Q: What does ωB97X-D3(BJ) give for gaseous AlCl2(hfac) (name: dichloro(hexafluoroacetylacetonato)aluminium)?
A: The Hirshfeld partial charge on aluminum is 0.49 e, the partial charge per Cl atom (Hirshfeld) is -0.22 e and the Hirshfeld charge on the hexafluoroacetylacetonato ligand is -0.05 e.

Q: What does r2SCAN meta-GGA give for the Σ39 (111) twist grain boundary in fcc Rh (remark: not checked against measurements)?
A: The work of separation of the interface is 3.86 J/m^2.

Q: What does HSE06 hybrid DFT give for monoclinic (P21/c) HfO2 with Ti on 12.5% of the cation sites (stress-free, one quasi-random Hf28Ti4O64 cell) (remark: not checked against measurements)?
A: The smallest pseudocubic lattice constant is 5.087 Å, the intermediate pseudo-cubic cell parameter is 5.139 Å and the long-axis lattice parameter of the pseudocubic cell is 5.279 Å.

Task: estimate the r2SCAN meta-GGA result for D022 Al3Ta in I4/mmm (D022 structure) (remark: not checked against measurements).
Answer: electron-phonon coupling constant λ 0.120, electron–phonon transport coupling parameter λtr for current along a 0.113, transport electron-phonon coupling constant λtr along c 0.138 and logarithmic average phonon frequency ω_log 28.0 meV

Q: What does r²SCAN+rVV10 give for Al0.75Sc0.25N (wurtzite), Si content 6.25% of cation sites, compensating cation vacancies 2.08% of cation sites ((0001) film at 0% biaxial strain, one quasi-random Al32Sc12Si3N48 cell) (remark: not checked against measurements)?
A: The static dielectric tensor component ε11 = ε22 at constant strain (3 ∥ c) is 9.26 and the c-axis static dielectric constant, strain-clamped is 12.28.

Q: What does ωB97M-V/SMD//B3LYP-D4 give for B-O bond breaking by aqueous H3PO4 etchant in a B(OH)F-OSi(OH)3 cluster model of BSG (borosilicate glass) (3 further explicit waters, etchant at 1 mol/L, associative path) (remark: this method missed its lab check)?
A: The electronic energy of the exit-channel complex relative to the separated-reactant asymptote is -56.0 kJ mol⁻¹.

Q: What does PBEsol + dilute-defect thermodynamics with r²SCAN vibrations give for Si vacancy in CoSi in P213 (remark: the same calculation in r2SCAN missed its lab check on diffusion in compounds; the vibrations' electronic state is unsure)?
A: The base-10 logarithm of the equilibrium number of defects per lattice site at 400 °C in the stoichiometric compound is -14.0, the base-10 logarithm of the equilibrium number of defects per lattice site at 400 °C in off-stoichiometric material with 0.2 at.% excess cobalt is -10.4 and the base-10 logarithm of the equilibrium number of defects per lattice site at 400 °C in off-stoichiometric material with 0.2 at.% excess silicon is -21.1.

Task: estimate the HSE06 ΔSCF on r²SCAN+rVV10 geometries result for a surface O atom (bonded to H and 3 Al; donating an H bond to O; 0.1 Å below the adsorbate-free surface's top heavy atom) beside reacted HCOOH (split into CHO2 (on Al) and H (on O)) on bare (0001) surface of α-Al2O3 (coverage 0.73 per nm²) (remark: other products may be lower).
Answer: O 1s binding energy (referenced to the vacuum level of the adsorbate-free surface, calibrated to one measured line) 537.13 eV and O 1s binding energy shift relative to the substrate peak 1.90 eV